Compound	Symmetry	Functional	Result
LaYCo2	Pmc21	r²SCAN + SOC	magnetic anisotropy constant 0.16 MJ/m³; magnetic anisotropy energy 0.045 meV per magnetic atom
Zr6CrTe2	P-62m	r²SCAN + SOC	magnetic anisotropy constant 0.82 MJ/m³; magnetic anisotropy energy 1.0 meV per magnetic atom
PdPt	I41/amd	r²SCAN + SOC	magnetic anisotropy constant -4.43 MJ/m³; magnetic anisotropy energy -0.42 meV per magnetic atom
MnPt12Sn3	P4/mmm	r²SCAN + SOC	magnetic anisotropy constant 0.80 MJ/m³; magnetic anisotropy energy 1.3 meV per magnetic atom; magnetic anisotropy field 8.6 T; magnetic hardness parameter 4.27; bound on the energy product 11 kJ/m³
Fe2Rh3	C2/m	r²SCAN + SOC	magnetic anisotropy constant 0.27 MJ/m³; magnetic anisotropy energy 0.055 meV per magnetic atom
K2VF5·H2O	C2/c	r²SCAN + SOC	magnetic anisotropy constant 0.019 MJ/m³; magnetic anisotropy energy 0.018 meV per magnetic atom
TaCo2Ru	P4/mmm	r²SCAN + SOC	magnetic anisotropy constant 0.079 MJ/m³; magnetic anisotropy energy 0.013 meV per magnetic atom
Li2MnBr6	P-31m	r²SCAN + SOC	magnetic anisotropy constant -0.26 MJ/m³; magnetic anisotropy energy -0.37 meV per magnetic atom